DFT results

ordered In<sub>0.2</sub>Al<sub>0.8</sub>Sb in Imm2, #44 | HSEsol | magnetic moment: 0.00 μB/atom